According to GGA-PBEsol, the band of the symmetric Hf-O stretch of O bonded to two Al and Hf (mixed with the Al-O stretch of O bonded to two Al and Hf; skeletal bend at Al bonded to six O; one mode per cell) at the reacting site after the step O-H* + O-Hf(OH)3* → (O)2Hf(OH)2* + H2O (earlier: HfCl4 binds at O-H and loses Cl as HCl, then H2O replaces the grafted group's Cl with OH, releasing HCl (three times)) on hydroxylated α-Al2O3(0001), with 15.3 bridging OH per nm² (1.4 nm² cell) (remark: not checked against measurements; the product may have lower forms; rough, from few k-points) has an infrared intensity (per cell, summed over both in-plane directions) of 180 km/mol.
According to HSE, an O vacancy with added Cl near the interface of orthorhombic HfO2(100) on amorphous SiO2 (in orthorhombic HfO2, 0.3 Å from interface 1) (remark: one site in one model) has a net spin moment (charge state -1) of 0.00 μB, a length of the Cl atom's shortest bond, to Hf (charge state -1) of 2.502 Å and an intrinsic atomic orbital (IAO) charge of the Cl atom (charge state -1) of -0.26 e.
At the LAK on r2SCAN geometries level, InSb (F-43m) with Hg replacing 3.12% of the In atoms (4.5×10²⁰ cm⁻³) (non-SOC calculation, ordered array of charge-neutral dopants, undoped r2SCAN+rVV10 cell parameters) (remark: the same calculation in HSE06 missed its lab check) shows a rise of the absorption edge (undoped host with as many holes in rigid bands) of 0.399 eV, an optical effective mass (undoped host with as many holes in rigid bands) of 0.380 m_e and a unscreened plasma energy (undoped host with as many holes in rigid bands) of 1.28 eV.
At the HSE06 on r2SCAN+rVV10 geometries level, tetragonal (P42/nmc) Hf0.5Zr0.5O2 with Ba on 6.25% of the cation sites and compensating vacancies on 3.12% of the O sites (clamped to the polar phase's (111) plane at +2% biaxial strain, in its own lowest orientation, one quasi-random Hf15Zr15Ba2O62 cell) (remark: the same calculation in r2SCAN+rVV10 missed its lab check; the polar phase is strongly distorted; the tetragonal cell is distorted, and is tetragonal only on average) shows an energy relative to the polar Pca21 film of 7.0 meV per formula unit.